Task: estimate the transition-state theory on HSE06-D3(BJ)//r²SCAN+rVV10 result for the etch step (*O)3SiF + HCl(g) → (*O)2SiClF + *OH (HCl breaking the Si-O back bond) on amorphous SiO2 with 1.4 free OH per nm² (at the Si that starts bonded to F at 1.58, O at 1.62, O at 1.64 and O at 1.66 Å, whose 1.66 Å bond breaks, 1.45 nm² cell) (remark: r2SCAN+rVV10 missed its lab check on barriers; one patch of a glass that a learned potential made; one site of one small amorphous model; the surface is metastable, as it has a lower form).
Answer: log10 of the reaction rate per free site in s⁻¹ from the gas phase at 1 Torr and 25 °C -8.2, log10 of the reaction rate per free site in s⁻¹ from the gas phase at 1 Torr and 250 °C -3.7, log10 of the reaction rate per free site in s⁻¹ from the gas phase at 1 Torr and 600 °C -1.3, common logarithm of the rate coefficient in s⁻¹ for crossing the barrier from the adsorbed state at 25 °C -3.9, common logarithm of the rate coefficient in s⁻¹ for crossing the barrier from the adsorbed state at 250 °C 2.7 and common logarithm of the rate coefficient in s⁻¹ for crossing the barrier from the adsorbed state at 600 °C 6.1

Task: estimate the transition-state theory on r²SCAN+rVV10 result for the etch step (*Si)3SiF + HCl(g) → (*Si)2SiClF + *SiH (HCl breaking the Si-Si back bond) on Si(111) surface with each topmost Si atom bonded to one F atom (1.15 nm² slab model) (remark: this method missed its lab check on barriers).
Answer: log10 of the reaction rate per free site in s⁻¹ from the gas phase at 1 Torr and 25 °C -24.1, log10 of the reaction rate per free site in s⁻¹ from the gas phase at 1 Torr and 250 °C -12.4, log10 of the reaction rate per free site in s⁻¹ from the gas phase at 1 Torr and 600 °C -6.1 and common logarithm of the rate coefficient in s⁻¹ for crossing the barrier from the adsorbed state at 25 °C -17.1